- gallium zinc oxide (amorphous, 1 Ga per 5 Zn), O atom (bonded to 1 Ga and 2 Zn at 1.82 to 2.04 Å), quenched structure 3, no defects: r2SCAN with semicore states (remark: such values missed their lab check; a learned potential made the glass; the sign means little, as η is near 1) C_Q (e²qQ/h) of ¹⁷O 4.67 MHz
- Cu(100) (clean surface), surface Cu atom (bonded to 8 Cu, and to Si of the adsorbate; level with the adsorbate-free surface's top heavy atom) beside reacted SiH2I2 (split into SiH2 (on Cu) and 2 × I (on Cu)), surface concentration Γ = 0.99 nm⁻²: r2SCAN ΔSCF on r2SCAN+rVV10 geometries (remark: its lab check passed, but had no case like this; other products may be lower) Cu 2p3/2 core-level binding energy (CLBE, Fermi-level reference, aligned to one measured peak) 932.84 eV, XPS chemical shift of Cu 2p3/2 from the substrate component 0.04 eV, Cu 2p3/2 core-level shift excluding final-state screening, relative to the same line of the substrate 0.01 eV, final-state (screening) contribution to the Cu 2p3/2 binding energy shift from the substrate line 0.03 eV
- MoP(PF3)4* dissociation to MoP(PF3)3* + PF3* on β-Mo2N(001) (Mo/N termination): harmonic transition-state theory on rev-vdW-DF2 (remark: this method missed its lab check on barriers; the barrier may be too low, as DFT didn't follow the whole path; an earlier saddle may be higher) log10 of the reverse rate constant in s⁻¹ at 300 °C, per site at unit coverages 0.6
- α-quartz SiO2 (space group P3221), C-vacancy pair (CSi–VO), net spin moment: 1 μB for charge +1, 0 μB for charge 0, metastable defect configuration for charge 0: HISS (remark: one charge is never the lowest (negative U); such values missed their lab check) vertical emission energy for radiative electron capture at charge state +1 1.75 eV, vertical optical transition energy for electron ionization at q = 0 8.71 eV, vertical emission energy for radiative hole capture at charge state 0 0.26 eV, vertical photoionisation energy for hole release from charge state +1 7.22 eV
- amorphous 5:1:3 indium-gallium-zinc oxide, Zn atom (bonded to 5 O; to 4 O without the defect; 3.66 Å from the defect) at an O vacancy with one H 3.7 Å away (charge +1; as H on metal; the missing O was bonded to 3 In and 1 Zn; the metals nearest to the vacant site are Zn at 1.6 Å, In at 2.1 Å, In at 2.6 Å, Zn at 3.0 Å and In at 3.0 Å): HSE06 on r2SCAN geometries (remark: such values missed their lab check; a learned potential made the glass) C_Q(⁶⁷Zn) 35.2 MHz
- MgO (space group Fm-3m), Mg-site Ag (AgMg), charge +2, spin 1/2, about D4h symmetry, nucleus: Mg with 6 O at 2.04 to 2.11 Å, 4.28 Å from the atom with the most spin, mean of 2 alike: HSE06 (remark: the isotropic part lacks core polarization) ²⁵Mg HFC principal component Aii (smallest in magnitude) -0.44 MHz, principal value of A(²⁵Mg) with the second-largest magnitude -0.44 MHz, largest-magnitude principal value of the ²⁵Mg hyperfine tensor -2.15 MHz
- bare ZrN(100), ordered monolayer of the carboxylic acid C5H10O2 (R-COOH → RCOO* + ½ H2, R = butyl), 4.77 molecules per nm², 1 per cell: optB88-vdW on rev-vdW-DF2 geometries (remark: this kind of calculation missed its lab check; such changes were mostly too negative; noisy by about 0.05 eV) work function shift relative to the uncoated surface 0.19 eV
- gaseous ZnCpMe, name: (cyclopentadienyl)(methyl)zinc: G0W0@ωB97X-D3(BJ)//ωB97X-D3(BJ) (remark: not checked against measurements) electron binding energy of occupied level 8, numbered downward from the highest with degenerate levels taken together 18.0 eV, electron binding energy of occupied level 9, numbered downward from the highest with degenerate levels taken together 21.5 eV, electron binding energy of occupied level 10, numbered downward from the highest with degenerate levels taken together 22.5 eV, electron binding energy of occupied level 11, numbered downward from the highest with degenerate levels taken together 27.0 eV
- Al2O3-covered Si(001), Al atom (bonded to 4 O at 1.72 to 1.90 Å; 3.2 Å from the defect's centre; 5.9 Å into the amorphous Al2O3 from the other interface) at an O vacancy (charge +2; 6.7 Å into the amorphous Al2O3 from the interface) in a stack: HSE06 (remark: one small model of the interface; includes a wider rearrangement of the stack; atoms move off their sites) q_IAO(Al) in the ground state 1.35 e
- unmodified palladium (111), ordered monolayer of the amine C8H19N (R-NH2 → RNH2*, R = octyl), molecules packed at 3.81 per nm², 1 to a cell: BEEF-vdW on rev-vdW-DF2 geometries (remark: this kind of calculation missed its lab check; r2SCAN+rVV10's magnetism here may be an artefact; such changes were mostly too negative) work function shift relative to the uncoated surface -2.64 eV
- bare (0001) face of beta-Si3N4, C atom (bonded to 2 H, N and C; C-N 1.50 Å, C-C 1.52 Å) of intact adsorbed Zr(NEtMe)4, surface concentration Γ = 0.67 nm⁻²: PBEsol ΔSCF on r2SCAN+rVV10 geometries (remark: its lab check passed, but had no case like this; the surface is metastable, as it has a lower form; partly dissociated, with a bond stretched by over 18%) BE(C 1s) relative to E_vac of the surface prior to adsorption (single-line experimental calibration) 290.65 eV
- oxygen loss from adsorbed MoOI2 (MoOI2* → MoI2* + O*) on the Mo/Si-terminated (110) slab of tetragonal MoSi2: rev-vdW-DF2 (remark: this method puts whole depositions too far uphill) reaction energy at infinite separation of the adsorbed species 0.46 eV
- host Si-O bond close to the interface of an amorphous Hf0.5Zr0.5O2 film on amorphous SiO2, 1.5 Å into the amorphous SiO2 from interface 1, total charge 0, reaction: Si-O + H2 → Si-H + H-O: r2SCAN+rVV10 + transition-state theory with a kT/h prefactor (remark: one path at one site in one model; not checked against measurements) log10 of the ZPE-corrected forward rate constant in s⁻¹ at 125 °C 3.5, log10 of the ZPE-corrected forward rate constant in s⁻¹ at 400 °C 7.6, log10 of the ZPE-corrected reverse rate constant in s⁻¹ at 125 °C 4.1, log10 of the ZPE-corrected reverse rate constant in s⁻¹ at 400 °C 7.9
- HiPr-amd adsorbed on Al-terminated NiAl(100), HiPr-amd: N,N'-diisopropylacetamidine: detailed balance with unit sticking on rev-vdW-DF2 (remark: this method missed its lab check on binding energies) log10 k_des(200 °C) in s⁻¹ -8.0, log10 k_des(300 °C) in s⁻¹ -2.9, log10 k_des(400 °C) in s⁻¹ 0.6
- reaction Rh(EtCp)(cod)* + O* → Rh(EtCp)* + cyclo[CH(O)CH2CH2CHCHCH2CH2CH]* on Rh(211), cod: 1,5-cyclooctadiene: harmonic transition-state theory on optB88-vdW//rev-vdW-DF2 (remark: the same calculation in rev-vdW-DF2 missed its lab check on barriers; an adsorbate's ring lies on the surface, and has nearly left its metal; the barrier may be far too high, as the path may not begin at the reactant's lowest pose; only an estimate, as no saddle converged) log10 of the site-normalized forward rate constant in s⁻¹ at unit coverages, 200 °C -9.8, log10 of the site-normalized forward rate constant in s⁻¹ at unit coverages, 300 °C -6.0, log10 of the site-normalized forward rate constant in s⁻¹ at unit coverages, 400 °C -3.3, log10 of the reverse rate constant in s⁻¹ at 300 °C, per site at unit coverages -12.8
- interstitial Mo in amorphous As2Se3, charge state 0, averaged over cells: PBEsol on r2SCAN geometries (remark: not checked against measurements; a learned potential made the glass; a saddle is unconfirmed; a lower path may be missing; the guest binds to a flaw of the glass in some cells; the glass settles at the lowest site, which raises the barrier) Em for migration 10 Å away from the lowest-energy site 2.00 eV
- 4H-SiC (space group P63mc), Mg-Si pair (MgSi–SiC), 4H polytype, charge +3, Cs symmetry, local vibrational mode: the 4th highest of 4, mostly of atoms other than the defect's Si, in a phonon gap: r2SCAN fraction of the mode's kinetic energy on a C atom 1.83 Å from the defect's Si atom 0.23, fraction of the mode's kinetic energy on a C atom 1.82 Å from the defect's Si atom 0.23, fraction of the mode's kinetic energy on a C atom 1.97 Å from the defect's Si atom 0.13, fraction of the mode's kinetic energy on one Si atom 2.44 Å from the defect Si (larger fraction of 2 such atoms) 0.04, mode KE fraction on a Si neighbor at 2.44 Å from the defect Si (lower value of 2 such neighbors) 0.04, fraction of the mode's kinetic energy on a Mg atom 2.38 Å from the defect's Si atom 0.04
- P42/nmc-phase HfO2 whose cation sites are 6.25% K and whose O sites are 4.69% vacant, the vacancies compensating the dopant, unstressed, disorder represented by a single Hf30K2O61 quasirandom cell: r2SCAN+rVV10 (remark: the tetragonal cell is distorted, and is tetragonal only on average; the cell is held, and may deform if free) effective phonon frequency of the polar modes 221 cm⁻¹
- H at an interstitial site in amorphous In-Hf oxide (In:Hf = 5:1 at. ratio), S2 (155-atom structural model): HSE06 + transition-state theory with r2SCAN prefactors (remark: a learned potential made the glass; the activation energy is too high, to judge by measurements on In-Ga-Zn oxides) log10 of the defect diffusion coefficient in cm²/s for charge state +1 at 100 °C -16.6, log10 of the defect diffusion coefficient in cm²/s for charge state +1 at 200 °C -13.4, log10 of the defect diffusion coefficient in cm²/s for charge state +1 at 300 °C -11.3, log10 of the defect diffusion coefficient in cm²/s for charge state +1 at 400 °C -9.8
- Si(001)-(2×1) with all other surface sites capped by Cl, reaction InCl3(g) → InCl2* + Cl* (dissociative adsorption) at the two atoms of one dimer (bare Si and bare Si), A = 2.36 nm² per surface cell: HSE06-D3(BJ)//r2SCAN+rVV10 (remark: not checked against measurements) reaction energy ΔE, separated reactants → product -3.07 eV
- reaction chd* → cyclo[CH2CHCHCHCHCH]* + H* on Ir(111) precovered with 1.9 (EtCp) per nm², 1.61 nm² cell, chd: 1,3-cyclohexadiene: optB88-vdW//rev-vdW-DF2 (remark: the same calculation in rev-vdW-DF2 missed its lab check on clean surfaces' barriers; any barrier to entering the layer is left out) energy of the activated complex relative to the reactant in the gas phase -1.46 eV
- amorphous In-Ga-Zn oxide (In:Ga:Zn = 4:1:1), Zn atom (bonded to 5 O at 1.96 to 2.35 Å), defect-free, quenched sample 5: LAK on r2SCAN geometries (remark: such values missed their lab check; a learned potential made the glass) C_Q(⁶⁷Zn) 11.3 MHz
- reaction Hf(cyclo[CCHCHCHCH])Cl3* → HfCl3* + cyclo[CCHCHCHCH]* on Si-terminated HfSi(210) (axes b < c < a): rev-vdW-DF2 (remark: the saddle has no imaginary mode on a rigid slab) TS Hf···C distance (bond cleavage) 3.92 Å, total net Bader charge of the adsorbed species in the TS geometry -1.64 e, zero-point energy contribution to the forward activation barrier 0.01 eV
- Ru(0001) (clean surface), C atom (bonded to 3 H and Si; one of 3 alike) of intact adsorbed SiMe3(OMe), surface concentration Γ = 0.99 nm⁻²: PBEsol ΔSCF on r2SCAN+rVV10 geometries (remark: not checked against measurements; the hole is probably overscreened in this small cell; a charge-transfer final state, so the main line may lie higher) core-level C 1s binding-energy shift (relative to C bonded to 3 H and Si in gaseous SiMe3(OMe), after adding the adsorbate-free surface's work function) 0.32 eV